Simulation summary

r2SCAN+rVV10 predicts that adsorbed Sb cluster of size n = 6 on Si(111) whose top Si atoms each carry one H (adsorbed without reacting with the surface) (remark: this method missed its lab check; rests on an intact structure that is metastable against reacting with the surface; the flat form isn't level) has an energy of the heaped or upright form less the flat-lying form of -1.99 eV.
HSE06 + Boltzmann transport with a constant relaxation time gives Bi9I2 in P21/m, No. 11 (DFT-r2SCAN optimised structure, b_0 < a_0 < c_0) (remark: the same calculation in r2SCAN missed its lab check on Hall coefficients for a constant mean free path; without dispersion, so weakly bound layers or chains may lie too far apart; the mean Hall coefficient's sign depends on the scattering that is assumed; so anisotropic that a polycrystal's value can lie far from the mean) an ordinary Hall coefficient R_0 in the weak-field limit at 295 K, averaged over directions (negative for electron-like carriers) of -8.95 ×10⁻¹⁰ m³/C.
r2SCAN+rVV10 predicts that WSe2 in P63/mmc, No. 194 (2H phase, stretched in the [0001] direction, transverse and shear stresses relaxed) has a small-strain Young's modulus of 47 GPa.
transition-state theory on optB88-vdW//r2SCAN+rVV10 predicts that the reaction O-H* + AlMe2(OiPr) → O-AlMe(OiPr)* + CH4 (AlMe2(OiPr) = isopropoxodimethylaluminium) at a full inhibitor layer of (dimethylamino)trimethylsilane (bound by SiMe3(NMe2) + H* → SiC3H9* + C2H7N; 2.7 per nm²), less one molecule per cell, on amorphous Al2O3 surface bearing 7.2 OH groups per nm² (surface cell area 1.11 nm², p = 10 Pa) (remark: not checked against measurements; one patch of a glass that a learned potential made; the slab has a lower form; with estimated vibrations) has a log10 of the rate constant from the adsorbed state in s⁻¹ at 250 °C of 7.6.
DD-PBE0 predicts that O interstitial in 3:1:1 (In:Ga:Zn) amorphous In-Ga-Zn oxide (at a site where it rests at charge 0 as a peroxide ion, with O bonded to In at 2.23 Å, In at 2.26 Å, and O bonded to In at 2.08 Å, Ga at 2.14 Å, Fermi level at the conduction band minimum, against ½O2) (remark: a learned potential made the glass; not checked against measurements, and a related check on crystals missed; one site in one model) has a formation energy of the defect in the 0 charge state of 0.51 eV and a formation energy of the defect in the -2 charge state of -0.61 eV.
ωB97X-D3(BJ) gives gaseous Fe(C6H6) (name: (benzene)iron) a zero point energy (ZPE) of 2.764 eV.
B2GP-PLYP-D3(BJ)//ωB97X-D3(BJ) gives gaseous MoO2Cl2 (name: dichlorodioxomolybdenum) (remark: not checked against measurements) an adiabatic ionisation potential (AIP) of 11.96 eV, a vertical EA of 1.61 eV, an adiabatic electron affinity EA_ad of 2.38 eV and a VDE of the anion of 2.72 eV.
harmonic transition-state theory on r2SCAN+rVV10//rev-vdW-DF2 gives the H-transfer step from adsorbed RhH(PF3)2 to the Rh(111) surface, RhH(PF3)2* → Rh(PF3)2* + H* (remark: the same calculation in rev-vdW-DF2 missed its lab check on barriers; a bond is so stretched that an adsorbate may be little more than its pieces; a ligand is bound by another atom than usual; the slab's lower magnetic state isn't used) a log10 of the forward rate constant in s⁻¹ at 200 °C of 10.6, a log10 of the forward rate constant in s⁻¹ at 300 °C of 11.1 and a log10 of the forward rate constant in s⁻¹ at 400 °C of 11.4.
PBEsol on r2SCAN geometries gives a struck N lattice atom in AlN in P63mc, No. 186 (one trajectory in a 192-atom wurtzite supercell at 0 K, primary knock-on atom bound to 4 Al and given 20.6 eV of kinetic energy, impulse approx. 3° from [11-20] and 38° from aiming at a bonded neighbour, launch line offset 0.2 Å from the N atom 3.1 Å ahead) (remark: not checked against measurements) a stored energy of the relaxed damage of 8.49 eV.
RPBE predicts that the jump of one host Al atom into a neighboring Al vacancy in Al2Y in Fd-3m (2.78 Å jump with fractional vector 0, -0.25, 0.25) (remark: not checked against measurements) has an energy barrier E_b of 0.78 eV.
rev-vdW-DF2//r2SCAN+rVV10 predicts that the reaction Ti(NMe2)4 → C8H23N4Ti* + H* (by C-H scission; Ti(NMe2)4 = tetrakis(dimethylamido)titanium) on clean Mo(110) (supercell area of 1.12 nm²) (remark: r2SCAN+rVV10 missed its lab check on barriers) has an E_a from the adsorbed state of 0.40 eV and an apparent barrier (transition state vs. separated reactants) of -2.70 eV.
r2SCAN+rVV10 predicts that the reaction Si-Si + H2 → Si-H + H-Si of one molecule with one Si-Si bond in hydrogenated amorphous silicon carbide (SiC:H) with 42% H (modelled as Si40C44H60) (at one 2.28 Å bond picked as typical, with the attacked Si bonded to 2 C and 2 Si, and the leaving Si to 3 C and 1 Si at angles of 103°, 112° and 117° to the bond, with the molecule beside it, before it reacts) (remark: the glass is a bond-switching model) has a distance between the attacked and leaving Si atoms of 2.28 Å, a Si–H distance (attacked atom to the molecule's attacking atom) of 5.30 Å, a d(H_attacking–H_transferred) of 0.75 Å and a r(leaving Si···transferred H) of 5.41 Å.
HSE06 on r2SCAN geometries predicts that a Zn atom (bonded to 4 O; 3.87 Å from the defect) at interstitial H (charge -1; as H on metal; nearest metals Zn at 1.7 Å, In at 2.0 Å, Ga at 2.5 Å, Zn at 3.0 Å and In at 3.1 Å) in amorphous indium gallium zinc oxide with an atomic ratio of In:Ga:Zn = 4:2:3 (remark: such values missed their lab check; a learned potential made the glass; usually not the lowest form at this charge; includes a lasting rearrangement of the glass) has a C_Q (e²qQ/h) of ⁶⁷Zn of 22.5 MHz.
HSE06 (relaxed in HSE06) + transition-state theory with r2SCAN prefactors predicts that V_O in a-Ga-Zn-O (Ga:Zn = 5:1) (sample-averaged value) (remark: a learned potential made the glass; not checked against measurements) has an Arrhenius E_a of defect diffusivity D, charge +2, 100–400 °C of 1.63 eV.
HSE06 on r2SCAN+rVV10 geometries gives layered hexagonal AlN alloyed with Sc (33.3% of the cation sublattice), flat layers imposed (on a wurtzite-phase (0001) template at +1% epitaxial strain, single quasirandom Al32Sc16N48 supercell) (remark: not checked against measurements) a ΔE vs. wurtzite film of 166.0 meV per formula unit.
r2SCAN+rVV10//rev-vdW-DF2 predicts that NH3 adsorbed on N/Ti-terminated TiN(100) (remark: the same calculation in rev-vdW-DF2 missed its lab check on binding energies) has a harmonic-oscillator adsorption free energy at 10 Pa, 200 °C of 0.18 eV, a harmonic-oscillator adsorption free energy at 10 Pa, 300 °C of 0.40 eV and a harmonic-oscillator adsorption free energy at 10 Pa, 400 °C of 0.61 eV.
optB88-vdW//rev-vdW-DF2 predicts that IrF2(ads) on IrAl(110) with Al/Ir termination (remark: the same calculation in rev-vdW-DF2 missed its lab check) has an energy of formation from Ir(s), HF(g) and H2(g) of 0.39 eV.
a collision-limit estimate on r2SCAN-D4//PBE0-D3(BJ) predicts that the gas-phase reaction WOCl4(OMe2) → WOCl4 + Me2O (remark: not checked against measurements; at the collision or kT/h limit) has a log10 of an upper bound on the high-pressure rate constant in s⁻¹ at 400 °C of 13.1.
HSE06 gives interstitial H atom in the vicinity of the a-Al2O3/a-InGa3Zn2O8 interface (depth of 4.0 Å in amorphous InGa3Zn2O8 from interface 1, 1 O neighbor(s) in charge state +1, 1 Ga and 1 Zn neighbor(s) in charge state -1) (remark: one site in one model; one charge is only metastable; the glass itself may hold the carrier; includes a wider rearrangement of the stack; this method missed its lab check) an E(+1/-1) − E_V, with E_V of amorphous InGa3Zn2O8 of 3.50 eV, a depth of the (+1/-1) defect level below the conduction band edge of amorphous InGa3Zn2O8 of -0.64 eV, an E(+1/-1) − E_V, with E_V of amorphous Al2O3 of 3.26 eV and a depth of the (+1/-1) defect level below the conduction band edge of amorphous Al2O3 of 2.18 eV.
r2SCAN gives a Sn substitutional on Si in beta-Si3N4 in P63/m, No. 176 (defect charge of 0) (remark: such values missed their lab check; the frozen core may make Si's shifts 10 to 20% too large) a mean Si 2p BE shift vs. defect-free bulk in the initial-state approximation (2 atoms 3.0 Å from the defect centre, lower-valued of 2 groups at this distance) of -0.13 eV, an initial-state Si 2p core-level binding energy shift relative to the pristine crystal for an atom 3.0 Å from the defect center (higher value of 2 inequivalent site types at that distance) of -0.07 eV, a silicon 2p initial-state core-level shift (CLS) in binding energy with respect to the pristine crystal, for the one atom with the lower value among 2 inequivalent types 3.1 Å from the center of the defect of -0.17 eV, an initial-state Si 2p core-level binding energy shift relative to the pristine crystal, averaged over 2 atoms at 3.1 Å from the defect center (higher value of 2 inequivalent site types at that distance) of -0.08 eV and a mean initial-state Si 2p binding energy shift of 2 atoms at 3.2 Å from the defect centre, relative to the pristine crystal of -0.14 eV.
rev-vdW-DF2//r2SCAN+rVV10 gives imidazole adsorbed on amorphous SiO2 with 4.1 OH per nm² (coverage 0.69 × 10¹⁴ cm⁻², molecular state) (remark: the same calculation in r2SCAN+rVV10 missed its lab check; one small patch, and a learned potential made the glass; the surface is metastable, as it has a lower form) an adsorption energy (negative if bound) of -1.28 eV.
HSE06 predicts that a vacant O site in rhombohedral LaAlO3 (minimum-energy configuration at every charge state) (remark: rough, as the host's stress is far from linear; the supercell may bias an open shell's anisotropy; it may have changed its form; not checked against measurements) has a formation energy at -2% (001) biaxial strain relative to the unstrained crystal, charge state +1, Fermi level at the valence band maximum of -12 meV.
scalar-relativistic ωB97M-V predicts that the isolated neutral Sc–Au diatomic system (lowest state found, E(AB) − E(A) − E(B)) (remark: not checked against measurements) has a pair potential V(r) at r = 0.3 Å of 9374.3 eV, a pair potential V(r) at r = 0.35 Å of 6286.8 eV, a pair potential V(r) at r = 0.4 Å of 4320.7 eV, a pair potential V(r) at r = 0.45 Å of 3046.0 eV, a pair potential V(r) at r = 0.5 Å of 2207.0 eV and a pair potential V(r) at r = 0.6 Å of 1234.6 eV.
r2SCAN on r2SCAN+rVV10 geometries gives an N atom (in C3H8N; bonded to 2 C, and to Hf of the surface) of the adsorbed product of the step Hf(NEtMe)4 → Hf(NEtMe)3* + NEtMe* on clean monoclinic HfO2(-111) surface (adsorbate coverage of 0.76 per nm²) (remark: the product may have lower forms) a Bader effective charge of nitrogen in the ground state of -1.27 e, a Bader charge on N in the core-hole state, including the charge of the hole of -1.20 e and a Bader electrons gained by the adsorbate upon core-hole creation (overestimates the charge transfer) of 0.29.
PBEsol ΔSCF on r2SCAN+rVV10 geometries gives a W atom (in F3W; bonded to 3 F, and to 2 Ru of the surface) of the adsorbed product of the step WF4* → WF3* + F* (earlier: WF6 dissociates at its bond to F, then the fragment gives F to the face) on clean Ru(0001) (adsorbate coverage of 0.99 per nm²) (remark: its lab check passed, but had no case like this; its calibration, in a metal, may not carry over; the product may have lower forms; less sure for a transition metal in a compound) an E_B(W 4f7/2) (E_F = 0, calibrated to one experimental line) of 32.45 eV.
transition-state theory on r2SCAN+rVV10 gives GeCl4 adsorbed on p(2×2) asymmetric-dimer structure of clean Ge(100) (surface cell area 1.28 nm², p = 10 Pa) a log₁₀ of the equilibrium fractional surface coverage of the undissociated molecule at 250 °C, reactions excluded of -8.1.
r2SCAN+rVV10 gives monomeric trimethylaluminum on bare Co(0001) (coverage 1.19 per nm², reacted: split into AlCH3 (on Co) and 2 × CH3 (on Co), 2 Al-C bonds opened) a net Bader charge on the adsorbate's original atoms of 0.23 e, a ΔΦ_ads of -1.04 eV and an adsorbate spin magnetic moment from Hirshfeld partitioning (absolute value) of 0.13 μB.
LAK on r2SCAN geometries predicts that an In atom (with a share of the trapped electrons; neighbours O at 2.22, 2.23 and 2.26 Å; H at 1.82 Å; nearest metal In at 2.84 Å; 1.82 Å from the defect) at an O vacancy holding one H (charge -1; as H on metal; the missing O was bonded to 4 In; nearest metals In at 1.9 Å, In at 2.0 Å, In at 2.5 Å, In at 2.7 Å and Ga at 3.6 Å) in amorphous InGaZnO4 of low density (5.53 g/cm³) (remark: such values missed their lab check, which had only other elements; a learned potential made the glass; metals trap two of the electrons, and in HSE06 such forms are almost never as stable as charge +1; includes a lasting rearrangement of the glass) has a C_Q (e²qQ/h) of ¹¹⁵In of -337 MHz and an electric field gradient asymmetry parameter of 0.31.
DD-r2SCAN predicts that a Ni substitutional on Si in beta-SiC (minimum-energy configuration at every charge state) (remark: not checked against measurements) has an E(0/+) - E_VBM of 0.64 eV, a pressure derivative of the (+1/0) level position above the valence-band maximum of 8 meV/GPa and a rate of change with pressure of E_C − E_T for the (+1/0) level of -9 meV/GPa.
RPBE//rev-vdW-DF2 predicts that the elementary step SiCl3F* + * → SiCl3* + F* on TaSi2(10-12) with Si termination (remark: the saddle is mainly another motion than the bond's breaking) has an apparent activation energy relative to the gas-phase reactant of 1.10 eV.
transition-state theory on optB88-vdW//r2SCAN+rVV10 gives the reaction Mo(CO)6 → Mo(CO)5* + CO* at a full inhibitor layer of 1-hexyne (bound by BuCCH → C6H9* + ½ H2; 5.4 per nm²), less one molecule per cell, on clean W(110) (surface cell area 1.48 nm², p = 10 Pa) (remark: not checked against measurements; a structure isn't fully relaxed; an upper limit; from a constrained structure, not a true saddle; its electronic state is in doubt; other bonds change too; the final products' energy is unknown; the top may be a constrained point on the way into the layer; the true top may be higher; with estimated vibrations) a log10(net TOF / s⁻¹) at 150 °C, without competing reactions of -23.7, a log10(net TOF / s⁻¹) at 250 °C, without competing reactions of -19.7 and a log10(net TOF / s⁻¹) at 350 °C, without competing reactions of -16.9.
r2SCAN+rVV10 predicts that the removal of one surface atom as SiH4(g) on rearranged form of bare C54-TiSi2(001), after adsorbing 5.1 H per nm² (1.57 nm² cell) (remark: not checked against measurements; an upper bound) has a lowest-energy removal cost among the sites examined, any ligands taken off the surface of 1.60 eV.